a-InGaZnO (In:Ga:Zn = 1:3:6), O atom (neighbours Ga at 1.79 Å (which has 4 O), Zn at 1.97 Å (4 O), Zn at 1.97 Å (5 O); 2.46 Å from the defect) at interstitial H (charge 0; as H on metal; nearest metals Ga at 1.8 Å, Ga at 2.5 Å, Zn at 2.7 Å, Zn at 3.1 Å and Zn at 3.3 Å) | LAK on r²SCAN geometries (remark: a learned potential made the glass; this form is never the stable one in HSE06) | Fermi contact coupling A_iso of ¹⁷O -12.2 MHz | principal ¹⁷O HFCC (smallest in magnitude) -0.4 MHz | ¹⁷O hyperfine coupling A_yy (intermediate-magnitude principal value) -0.7 MHz | largest-magnitude principal value of the ¹⁷O hyperfine tensor -35.5 MHz
amorphous InGaZnO4 quenched at 270 K/ps, O atom (neighbours Ga at 1.80 Å (which has 4 O), Zn at 1.94 Å (4 O), Zn at 1.96 Å (4 O); 2.43 Å from the defect) at interstitial H (charge 0; as H on metal; nearest metals Zn at 1.8 Å, Ga at 2.3 Å, Zn at 2.4 Å, Ga at 2.5 Å and Ga at 3.3 Å) | LAK on r²SCAN geometries (remark: a learned potential made the glass; the structure isn't a minimum in HSE06; this form is never the stable one in HSE06) | Fermi contact coupling A_iso of ¹⁷O -36.6 MHz | principal ¹⁷O HFCC (smallest in magnitude) -22.0 MHz | ¹⁷O hyperfine coupling A_yy (intermediate-magnitude principal value) -22.2 MHz | largest-magnitude principal value of the ¹⁷O hyperfine tensor -65.6 MHz
a-Ga-Zn-O (cation ratio Ga:Zn = 2:1), O atom (neighbours Ga at 1.90 Å (which has 4 O), Ga at 1.91 Å (3 O), Ga at 1.94 Å (4 O); 2.68 Å from the defect) at an O vacancy holding one H (charge 0; as H on metal; the missing O was bonded to 2 Ga and 1 Zn; nearest metals Zn at 1.9 Å, Ga at 2.0 Å, Ga at 2.5 Å, Ga at 2.7 Å and Ga at 3.2 Å) | r²SCAN (remark: not checked against measurements; a learned potential made the glass; this form is never the stable one in HSE06) | Fermi contact coupling A_iso of ¹⁷O -72.0 MHz | principal ¹⁷O HFCC (smallest in magnitude) -58.0 MHz | ¹⁷O hyperfine coupling A_yy (intermediate-magnitude principal value) -58.0 MHz | largest-magnitude principal value of the ¹⁷O hyperfine tensor -101 MHz
amorphous Ga-Zn oxide (Ga:Zn = 1:1), O atom (neighbours Ga at 1.83 Å (which has 3 O), Ga at 1.90 Å (4 O), Zn at 2.14 Å (5 O); 2.95 Å from the defect) at an O vacancy (charge +1; the missing O was bonded to 2 Ga and 1 Zn; nearest metals Ga at 1.9 Å, Zn at 1.9 Å, Ga at 2.5 Å, Zn at 3.0 Å and Ga at 3.4 Å) | r²SCAN (remark: not checked against measurements; a learned potential made the glass; this form is never the stable one in HSE06) | Fermi contact coupling A_iso of ¹⁷O -36.6 MHz | principal ¹⁷O HFCC (smallest in magnitude) -22.2 MHz | ¹⁷O hyperfine coupling A_yy (intermediate-magnitude principal value) -22.7 MHz | largest-magnitude principal value of the ¹⁷O hyperfine tensor -64.8 MHz
a-In-Zn-O (cation ratio In:Zn = 1:3), O atom (neighbours Zn at 1.95 Å (which has 4 O), Zn at 1.97 Å (4 O), Zn at 1.98 Å (4 O), Zn at 2.00 Å (5 O); 2.35 Å from the defect) at interstitial H (charge 0; as H on metal; nearest metals Zn at 1.7 Å, Zn at 1.8 Å, Zn at 2.8 Å, Zn at 2.9 Å and In at 2.9 Å) | HSE06 on r²SCAN geometries (remark: a learned potential made the glass; the structure isn't a minimum in HSE06; this form is never the stable one in HSE06) | Fermi contact coupling A_iso of ¹⁷O -34.5 MHz | principal ¹⁷O HFCC (smallest in magnitude) -7.0 MHz | ¹⁷O hyperfine coupling A_yy (intermediate-magnitude principal value) -7.1 MHz | largest-magnitude principal value of the ¹⁷O hyperfine tensor -89.5 MHz
amorphous In-Zn oxide (In:Zn = 1:1), O atom (neighbours Zn at 1.97 Å (which has 4 O), Zn at 1.99 Å (5 O), In at 2.21 Å (6 O), In at 2.29 Å (6 O); 2.65 Å from the defect) at interstitial H (charge 0; as H on metal; nearest metals Zn at 1.8 Å, Zn at 1.8 Å, Zn at 2.9 Å, Zn at 3.1 Å and In at 3.6 Å) | HSE06 on r²SCAN geometries (remark: a learned potential made the glass; this form is never the stable one in HSE06) | Fermi contact coupling A_iso of ¹⁷O -15.8 MHz | principal ¹⁷O HFCC (smallest in magnitude) -3.8 MHz | ¹⁷O hyperfine coupling A_yy (intermediate-magnitude principal value) -3.9 MHz | largest-magnitude principal value of the ¹⁷O hyperfine tensor -39.7 MHz
a-InGaZnO (In:Ga:Zn = 1:1:2), O atom (neighbours Zn at 2.01 Å (which has 4 O), Zn at 2.07 Å (4 O), In at 2.10 Å (4 O), In at 2.11 Å (5 O); 3.06 Å from the defect) at an O vacancy (charge +1; the missing O was bonded to 1 In and 3 Zn; nearest metals Zn at 1.9 Å, In at 1.9 Å, Zn at 2.3 Å, Zn at 2.5 Å and Zn at 3.5 Å) | LAK on r²SCAN geometries (remark: not checked against measurements; a learned potential made the glass; this form is never the stable one in HSE06) | Fermi contact coupling A_iso of ¹⁷O -55.0 MHz | principal ¹⁷O HFCC (smallest in magnitude) -41.4 MHz | ¹⁷O hyperfine coupling A_yy (intermediate-magnitude principal value) -41.6 MHz | largest-magnitude principal value of the ¹⁷O hyperfine tensor -82.1 MHz
a-Ga-Zn-O (cation ratio Ga:Zn = 1:5), O atom (neighbours Zn at 1.95 Å (which has 4 O), Zn at 2.00 Å (4 O), Zn at 2.02 Å (4 O), Zn at 2.11 Å (3 O); 2.23 Å from the defect) at an O vacancy (charge +1; the missing O was bonded to 4 Zn; nearest metals Zn at 1.8 Å, Zn at 2.1 Å, Zn at 2.3 Å, Zn at 2.5 Å and Zn at 3.4 Å) | HSE06 on r²SCAN geometries (remark: not checked against measurements; a learned potential made the glass; this form is never the stable one in HSE06) | Fermi contact coupling A_iso of ¹⁷O -68.2 MHz | principal ¹⁷O HFCC (smallest in magnitude) -60.8 MHz | ¹⁷O hyperfine coupling A_yy (intermediate-magnitude principal value) -61.0 MHz | largest-magnitude principal value of the ¹⁷O hyperfine tensor -82.9 MHz
a-Ga-Zn-O (cation ratio Ga:Zn = 1:2), O atom (neighbours Ga at 1.87 Å (which has 4 O), Ga at 1.87 Å (4 O), Ga at 1.91 Å (3 O); 3.04 Å from the defect) at an O vacancy holding one H (charge 0; as H on metal; the missing O was bonded to 1 Ga and 3 Zn; nearest metals Ga at 2.0 Å, Zn at 2.0 Å, Zn at 2.3 Å, Zn at 2.6 Å and Ga at 3.5 Å) | r²SCAN (remark: not checked against measurements; a learned potential made the glass; this form is never the stable one in HSE06) | Fermi contact coupling A_iso of ¹⁷O -90.0 MHz | principal ¹⁷O HFCC (smallest in magnitude) -81.0 MHz | ¹⁷O hyperfine coupling A_yy (intermediate-magnitude principal value) -81.0 MHz | largest-magnitude principal value of the ¹⁷O hyperfine tensor -108 MHz
a-InGaZnO (In:Ga:Zn = 5:1:6), O atom (neighbours Zn at 2.03 Å (which has 4 O), In at 2.12 Å (6 O), Zn at 2.16 Å (5 O), In at 2.20 Å (5 O); H at 2.27 Å; 2.27 Å from the defect) at interstitial H (charge 0; as H on metal; nearest metals Zn at 1.8 Å, Zn at 1.9 Å, In at 2.1 Å, Zn at 2.1 Å and In at 3.2 Å) | r²SCAN (remark: a learned potential made the glass; the structure isn't a minimum in HSE06; this form is never the stable one in HSE06) | Fermi contact coupling A_iso of ¹⁷O -30.4 MHz | principal ¹⁷O HFCC (smallest in magnitude) -9.6 MHz | ¹⁷O hyperfine coupling A_yy (intermediate-magnitude principal value) -9.9 MHz | largest-magnitude principal value of the ¹⁷O hyperfine tensor -71.8 MHz
amorphous-phase Ga2O3, O atom (neighbours Ga at 1.85 Å (which has 4 O), Ga at 1.97 Å (5 O), Ga at 1.99 Å (5 O); 1.47 Å from the defect) at an O vacancy (charge +1; the missing O was bonded to 3 Ga; nearest metals Ga at 1.7 Å, Ga at 2.1 Å, Ga at 2.4 Å, Ga at 3.2 Å and Ga at 3.4 Å) | HSE06 on r²SCAN geometries (remark: not checked against measurements; a learned potential made the glass; this form is never the stable one in HSE06) | Fermi contact coupling A_iso of ¹⁷O -107 MHz | principal ¹⁷O HFCC (smallest in magnitude) -95.0 MHz | ¹⁷O hyperfine coupling A_yy (intermediate-magnitude principal value) -95.0 MHz | largest-magnitude principal value of the ¹⁷O hyperfine tensor -133 MHz
amorphous In-Ga-Zn oxide (In:Ga:Zn = 2:3:1), O atom (neighbours Ga at 1.86 Å (which has 4 O), Ga at 1.88 Å (3 O), In at 2.27 Å (6 O); 3.26 Å from the defect) at an O vacancy (charge +1; the missing O was bonded to 2 Ga and 1 Zn; nearest metals Ga at 1.8 Å, Zn at 2.1 Å, Ga at 2.2 Å, Zn at 2.8 Å and Ga at 3.2 Å) | LAK on r²SCAN geometries (remark: not checked against measurements; a learned potential made the glass; it may ionize in a larger cell; this form is never the stable one in HSE06) | Fermi contact coupling A_iso of ¹⁷O -66.8 MHz | principal ¹⁷O HFCC (smallest in magnitude) -56.8 MHz | ¹⁷O hyperfine coupling A_yy (intermediate-magnitude principal value) -57.2 MHz | largest-magnitude principal value of the ¹⁷O hyperfine tensor -86.3 MHz
a-Ga-Zn-O (cation ratio Ga:Zn = 5:1), O atom (neighbours Zn at 1.94 Å (which has 4 O), Ga at 1.96 Å (5 O), Ga at 2.06 Å (4 O), Zn at 2.16 Å (4 O); 3.0 Å from the defect) at an O vacancy holding two H (charge +1; as one H on metal and a hydroxyl; the missing O was bonded to 3 Ga; nearest metals Ga at 1.8 Å, Ga at 1.9 Å, Ga at 2.3 Å, Zn at 2.8 Å and Ga at 3.0 Å) | LAK on r²SCAN geometries (remark: not checked against measurements; a learned potential made the glass; this form is never the stable one in HSE06) | Fermi contact coupling A_iso of ¹⁷O -86.0 MHz | principal ¹⁷O HFCC (smallest in magnitude) -73.0 MHz | ¹⁷O hyperfine coupling A_yy (intermediate-magnitude principal value) -74.0 MHz | largest-magnitude principal value of the ¹⁷O hyperfine tensor -112 MHz
a-In-Zn-O (cation ratio In:Zn = 1:2), O atom (neighbours Zn at 1.92 Å (which has 4 O), In at 2.20 Å (6 O), In at 2.28 Å (6 O), In at 2.31 Å (6 O); H at 2.24 Å; 2.24 Å from the defect) at interstitial H (charge 0; as H on metal; nearest metals Zn at 1.7 Å, Zn at 1.8 Å, In at 2.3 Å, In at 2.7 Å and Zn at 3.5 Å) | HSE06 on r²SCAN geometries (remark: a learned potential made the glass; this form is never the stable one in HSE06) | Fermi contact coupling A_iso of ¹⁷O -41.3 MHz | principal ¹⁷O HFCC (smallest in magnitude) -17.3 MHz | ¹⁷O hyperfine coupling A_yy (intermediate-magnitude principal value) -17.5 MHz | largest-magnitude principal value of the ¹⁷O hyperfine tensor -89.2 MHz
amorphous In-Ga oxide (In:Ga = 3:1), O atom (neighbours In at 2.09 Å (which has 4 O), In at 2.10 Å (5 O), In at 2.27 Å (6 O), In at 2.52 Å (6 O); 2.82 Å from the defect) at an O vacancy (charge +1; the missing O was bonded to 4 In; nearest metals In at 2.0 Å, In at 2.3 Å, In at 2.6 Å, In at 3.4 Å and In at 3.9 Å) | HSE06 on r²SCAN geometries (remark: not checked against measurements; a learned potential made the glass; it may ionize in a larger cell; this form is never the stable one in HSE06) | Fermi contact coupling A_iso of ¹⁷O -53.8 MHz | principal ¹⁷O HFCC (smallest in magnitude) -44.7 MHz | ¹⁷O hyperfine coupling A_yy (intermediate-magnitude principal value) -45.8 MHz | largest-magnitude principal value of the ¹⁷O hyperfine tensor -71.0 MHz